Computed values

amorphous 74SiO2·26SrO by r2SCAN+rVV10 (remark: a learned potential made the glass) => mass density ρ_m 2.969 g/cm^3, Young's modulus 57.7 GPa, average cation coordination 4.63, avg. bond length 1.975 Å, formation energy E_f -3.07 eV/atom
amorphous Al0.38Hf0.36La0.26O0.672N0.672 by r2SCAN+rVV10 (remark: a learned potential made the glass) => mass density ρ_m 6.650 g/cm^3, Young's modulus 128 GPa, average cation coordination 5.19, avg. bond length 2.168 Å, formation energy E_f -2.51 eV/atom
amorphous 85.7HfO2·14.3Nb2O5 by r2SCAN with HSE06's shift (remark: a learned potential made the glass) => theoretical E_Tauc 4.16 eV, refractive index n at λ = 633 nm 2.180
amorphous 40.3Y2O3·56.1ZrO2·3.6Nb2O5 by r2SCAN with HSE06's shift (remark: a learned potential made the glass) => theoretical E_Tauc 4.88 eV, refractive index n at λ = 633 nm 2.082
amorphous Hf0.75Zr0.19Al0.06O1.133N0.558 by r2SCAN+rVV10 (remark: a learned potential made the glass) => mass density ρ_m 8.863 g/cm^3, Young's modulus 171 GPa, average cation coordination 6.08, avg. bond length 2.126 Å, formation energy E_f -2.99 eV/atom
amorphous Ge49Sb19Te32 by r2SCAN with HSE06's shift (remark: a learned potential made the glass) => refractive index n at λ = 1550 nm 4.937
amorphous Si42Te27Se31 by r²SCAN (remark: a learned potential made the glass) => dielectric constant κ (static) 8.75
amorphous Ge18Si24As23Se35 by r2SCAN+rVV10 (remark: a learned potential made the glass) => mass density ρ_m 4.089 g/cm^3, Young's modulus 33.5 GPa, average coordination number 3.05, avg. bond length 2.396 Å, formation energy E_f -0.128 eV/atom
amorphous Al0.51B0.25Si0.24O1.198N0.281 by r2SCAN with HSE06's shift (remark: a learned potential made the glass) => theoretical E_Tauc 5.65 eV, refractive index n at λ = 633 nm 1.661
amorphous Ba38Te62 oxide by r²SCAN (remark: a learned potential made the glass) => dielectric constant κ (static) 16.4
amorphous 81.6HfO2·11.7La2O3·6.7TiO2 by r2SCAN+rVV10 (remark: a learned potential made the glass) => mass density ρ_m 8.360 g/cm^3, Young's modulus 132 GPa, average cation coordination 6.49, avg. bond length 2.190 Å, formation energy E_f -3.73 eV/atom
amorphous Ge6As33Se61 by r²SCAN (remark: a learned potential made the glass) => dielectric constant κ (static) 10.4
amorphous (ZrO2)0.821(SiO2)0.126(Ta2O5)0.053 by r²SCAN (remark: a learned potential made the glass) => dielectric constant κ (static) 21.4
amorphous Hf54Si31La15 oxide by r2SCAN+rVV10 (remark: a learned potential made the glass) => mass density ρ_m 6.717 g/cm^3, Young's modulus 107 GPa, average cation coordination 5.67, avg. bond length 2.073 Å, formation energy E_f -3.50 eV/atom
amorphous As24Sb35Se41 by r2SCAN with HSE06's shift (remark: a learned potential made the glass) => refractive index n at λ = 1550 nm 3.941
amorphous Ge17Te30S53 by r2SCAN+rVV10 (remark: a learned potential made the glass) => mass density ρ_m 3.742 g/cm^3, Young's modulus 15.9 GPa, average coordination number 2.39, avg. bond length 2.364 Å, formation energy E_f -0.0847 eV/atom
amorphous SiO0.27N1.153 by r²SCAN (remark: a learned potential made the glass) => dielectric constant κ (static) 7.90
amorphous Co60Ta17Fe15B8 by r²SCAN (remark: a learned potential made the glass) => mass density ρ_m 10.61 g/cm^3, average coordination number 12.4, avg. bond length 2.553 Å, formation energy E_f 0.0419 eV/atom
amorphous Ge40As22Te38 by r2SCAN+rVV10 (remark: a learned potential made the glass) => mass density ρ_m 5.311 g/cm^3, Young's modulus 30.2 GPa, average coordination number 3.03, avg. bond length 2.600 Å, formation energy E_f 0.0771 eV/atom
amorphous Y83Si17 oxide by r²SCAN (remark: a learned potential made the glass) => dielectric constant κ (static) 16.6
amorphous 57.1SnO2·20In2O3·17.9Al2O3·5Ga2O3 by r2SCAN+rVV10 (remark: a learned potential made the glass) => mass density ρ_m 5.965 g/cm^3, Young's modulus 135 GPa, average cation coordination 5.52, avg. bond length 2.037 Å, formation energy E_f -2.12 eV/atom
amorphous Zr65Hf27Ba8 oxide by r2SCAN+rVV10 (remark: a learned potential made the glass) => mass density ρ_m 6.391 g/cm^3, Young's modulus 125 GPa, average cation coordination 6.59, avg. bond length 2.200 Å, formation energy E_f -3.65 eV/atom
amorphous 55In2O3·24.8WO3·20.2ZnO by r²SCAN (remark: a learned potential made the glass) => dielectric constant κ (static) 20.4
amorphous 41ZnO·30MgO·19GeO2·10SnO2 by r2SCAN with HSE06's shift (remark: a learned potential made the glass) => refractive index n at λ = 633 nm 1.869